Calculated properties

* cubic K₂TeCl₆ (Fm-3m, no. 225): HSE calculated Eg^dir 3.578 eV
* orthorhombic ordered BaZr₀.₅Ti₀.₅O₃ (Pmm2, no. 25), under biaxial strain of -2.25% in the (001) plane, other dimensions fixed: GGA-PBE calculated Eg^dir 2.821 eV